Formula  Symmetry  System  Functional  Remark  Result
benzene adsorbed on amorphous SiO2 with 4.1 Si-CH3 per nm²  -  molecular adsorption, coverage 0.69 nm⁻²  r2SCAN+rVV10  one small patch, and a learned potential made the glass  shortest nonbonded C···H distance between adsorbate C and surface H 2.69 Å
amorphous InGaZnO4 (cooled at 3 K/ps)  -  In atom (bonded to 6 O at 2.13 to 2.40 Å), defect-free, quenched sample 1  r2SCAN with semicore states  such values missed their lab check, which had only other elements; a learned potential made the glass  ¹¹⁵In NQCC (C_Q) 160 MHz
monoclinic HfO2  P21/c  C on O's site, charge -1, spin 1/2, on the O site with 4 Hf at a mean 2.20 Å, about C1 symmetry, nucleus: C with 4 Hf at 2.15 to 2.27 Å, part of the defect and with the most spin  r2SCAN on HSE06 geometries  this charge is never the stable one; in a test radical the isotropic part was over 25% off the all-electron value  ¹³C Fermi contact term a 72.3 MHz; ¹³C anisotropic hyperfine parameter b (A∥ = a + 2b) 59.7 MHz
H:Si(001)-2×1  -  band of the Si-H stretch of SiH bonded to two Si (one mode per cell) at the reacting site after the step H* + H* → H2(g) (with both atoms from the first of two neighbouring top atoms that aren't dimerised (SiH-H and SiH-H); each site atom also has an outer H), cell area 2.4 nm²  r2SCAN+rVV10  not checked against measurements; this method's intensities are noisy on Si and Ge, and weak ones by twofold or more; the product may have lower forms  infrared intensity I<sub>⊥</sub> (per cell, field perpendicular to the surface plane) 14 km/mol
bare Ru(0001)  -  reaction Ta(NMe2)5 → Ta(NMe2)4* + NMe2* (Ta(NMe2)5 = pentakis(dimethylamido)tantalum) at a full inhibitor layer of acetylacetone (enol) (bound by Hacac → C5H7O2* + ½ H2; 2.5 per nm²), 1.57 nm² cell, gas at 10 Pa  transition-state theory on rev-vdW-DF2//r2SCAN+rVV10  not checked against measurements; from a constrained structure, not a true saddle; the final products' energy is unknown; the inhibitors move aside, over an unknown barrier; with estimated vibrations  log₁₀ of the net reaction rate per surface site (s⁻¹) at 150 °C, side reactions ignored -29.1; log₁₀ of the net reaction rate per surface site (s⁻¹) at 250 °C, side reactions ignored -24.8; log₁₀ of the net reaction rate per surface site (s⁻¹) at 350 °C, side reactions ignored -21.9